{"formula": "BiLi2NaBr6", "sg": "R3", "xc": "PET-OMat-S (machine-learned potential)", "formation energy [eV atom⁻¹]": -1.4}
{"formula": "Sn3HfS4Se4", "sg": "P3m1", "xc": "SevenNet-0 (machine-learned potential)", "remark": "doubtful: it includes the strain energy of another functional's geometry", "formation energy [eV atom⁻¹]": -0.6}